Computed values

Within GGA-PBEsol, Zn4SnSiO8 [I-4] is found to have a static dielectric constant ε0 of 13.
Within HISS+SOC, AuAg2Sn [I-4m2] is found to have a calculated energy gap of 0.0 eV.
Within PET-MAD-S 1.6 (machine-learned potential), RbNaTeBr6 [P312] is found to have a K0 of 9 GPa.
Within GGA-PBEsol, Al2NP [P3m1] (+1.6% biaxial strain parallel to (11-20), zero out-of-plane strain) is found to have an E(ε) − E(0) of 6.470 meV per atom and a direction-averaged in-plane stress σip (positive for tension) of 4.299 GPa.
MgAg2SiS4 [I-42m] (under 1 GPa) was studied in r2SCAN+D3(BJ) (remark: without LO-TO splitting), where its highest-frequency Γ mode without LO–TO splitting equals 520 1/cm.
ordered In0.4Sc0.6N [R3m] was studied in optPBE-vdW, where its average volume per atom equals 15 Å³ per atom.
VTiGe [P-62m] was studied in GGA-PBEsol, where its average volume per atom equals 15 Å³ per atom.
ordered Mg0.5Zn0.5O [P-6m2] (+1.6% uniaxial strain parallel to [1-100]) was studied in r²SCAN, where its a equals 3.505 Å, its lattice parameter c equals 4.262 Å, its calculated density equals 4.512 g/cm^3, its mean NN distance equals 2.011 Å, its shortest Mg–neighbor distance in the first coordination shell equals 2.010 Å and its maximum first-shell bond length around magnesium equals 2.131 Å.
Within r²SCAN, WMo5 [Cmmm] is found to have a lowest ω_opt(Γ) (< 0 if imaginary) of 128.0 1/cm.
Ti4CdAg [P4/mmm] was studied in BEEF-vdW, where its average volume per atom equals 18 Å³ per atom.
Within GGA-PBEsol, Mg2SiGeAs4 [I-4] is found to have a mh* (harmonic average over directions) of 0.197 m₀, an isotropic shear modulus μ (Hill approximation) of 25.91 GPa, a Young's modulus (Voigt–Reuss–Hill average) of 67.91 GPa, a highest Gamma-point phonon wavenumber of the calculated cell of 381.4 1/cm, a ΔE_mix vs. I-42d MgSiAs2 and I-42d MgGeAs2 of -0.416 meV per atom and a VRH Poisson's ratio of 0.310.
Within LDA, hexagonal ZrO [P-62m] (+1.6% uniaxial strain along [1-100], other dimensions held) is found to have a calculated energy gap of 0.0 eV.
Within GGA-PBEsol, Zr4AlC2As [P-6m2] is found to have an average volume per atom of 17 Å³ per atom.
In3BN3P [P3m1] ((11-20) in-plane biaxial strain of +2%) was studied in r²SCAN (remark: doubtful: the smearing may have much effect on the result; without LO-TO splitting), where its highest-frequency Γ mode without LO–TO splitting equals 868 1/cm.
NbAl [P213] was studied in GGA-PBEsol, where its average volume per atom equals 17 Å³ per atom.
Within PET-MAD-S 1.6 (machine-learned potential), Li3Ag2HgAt6 [P31m] is found to have a heat of formation of -0.7 eV atom⁻¹.